compound; case; method; metastable double acceptor level (-1/-2) above E_v [eV]
ferroelectric orthorhombic HfO2; substitutional Ta on the Hf site; PBE0; 5.80